CN* -> C* + N* on Si-terminated TaSi2(10-12) was studied in RPBE//rev-vdW-DF2 (remark: the surface itself rearranges), where its barrier height from the adsorbed reactant to the transition state equals 0.92 eV.
the surface reaction OH(ads) → H(ads) + O(ads) on Ni(111) was studied in r2SCAN+rVV10//rev-vdW-DF2 (remark: not checked against measurements), where its reaction energy relative to isolated adsorbed species, without coadsorbate interactions equals -0.03 eV.
Within RPBE//r2SCAN+rVV10, the reaction MoOF4 → MoF4* + O* on bare Mo(110) (1.12 nm² cell) (remark: not checked against measurements; a structure isn't fully relaxed) is found to have a reaction energy to the adsorbed products, relative to the separated reactants of -2.66 eV.
A C atom (in C10H14InO4; bonded to H and 2 C; one of 2 alike) of the adsorbed product of the step O-H* + In(acac)3 → O-In(acac)2* + Hacac on amorphous InGaZnO4 with 6.9 OH per nm² (coverage 0.86 per nm²) was studied in PBEsol ΔSCF on r2SCAN+rVV10 geometries (remark: its lab check passed, but had no case like this; one small patch, and a learned potential made the glass; the surface is metastable, as it has a lower form; the product may have lower forms), where its C 1s XPS peak position on a binding-energy scale zeroed at the adsorbate-free surface's vacuum level and calibrated with one measured line equals 288.86 eV.
Within HSE06 on r2SCAN geometries, an O atom (bonded to 4 Zn; 3.03 Å from the defect) at an O vacancy holding two H (charge +2; as one H on metal and a hydroxyl; the missing O was bonded to 1 In, 1 Ga and 2 Zn; nearest metals Ga at 1.9 Å, Zn at 2.0 Å, Zn at 2.2 Å, In at 3.1 Å and Ga at 3.5 Å) in amorphous InGaZnO_x (In/Ga/Zn molar ratio 1/3/6) (remark: such values missed their lab check; a learned potential made the glass) is found to have a ¹⁷O quadrupolar coupling constant C_Q of -0.92 MHz.
Within B3LYP-D4/C-PCM, the second intermediate along the pathway by which HF breaks the Ge–O bond of Ge(OH)3-OGe(OH)3 (a cluster representing GeO2) in water (3 further explicit waters, etchant at 1 mol/L, associative path; at this point: adduct) is found to have a germanium–oxygen separation along the bond to the leaving group of 2.013 angstrom, a germanium–fluorine distance in the new bond of 1.830 angstrom and an angle between the newly bound group and the leaving group at the reaction center of 178 deg.
Within transition-state theory on optB88-vdW//r2SCAN+rVV10, the reaction O-H* + MoO2Cl2 → O-MoO2Cl* + HCl at a full inhibitor layer of (3-aminopropyl)triethoxysilane (bound by APTES + H* → SiC7H18NO2* + C2H6O; 1.4 per nm²) on amorphous SiO2 with 4.1 OH per nm² (1.45 nm² cell, gas at 10 Pa) (remark: not checked against measurements; an unconfirmed saddle; one patch of a glass that a learned potential made; the separated products may be too high; the slab has a lower form; with estimated vibrations) is found to have a log10 of the site-normalised net rate (s⁻¹) at 250 °C, parallel reactions not considered of -3.3, a log10 of the site-normalised net rate (s⁻¹) at 400 °C, parallel reactions not considered of -2.8 and a log10 of the site-normalised net rate (s⁻¹) at 550 °C, parallel reactions not considered of -2.5.
Within r2SCAN+rVV10, the reaction Mo(PhEt)2 → C16H19Mo* + H* (by C-H scission, on the surface's metal atoms; Mo(PhEt)2 = bis(ethylbenzene)molybdenum) at a full inhibitor layer of bis(dimethylamino)dimethylsilane (bound by SiMe2(NMe2)2 → SiC4H12N* + C2H6N*; 1.1 per nm²) on bare TiN(100) (1.78 nm² cell) is found to have a C–H distance between the reacting atoms in the transition state of 1.68 angstrom, a H–Ti distance between the reacting atoms in the transition state of 2.88 angstrom and a C–Ti distance between the reacting atoms in the transition state of 2.34 angstrom.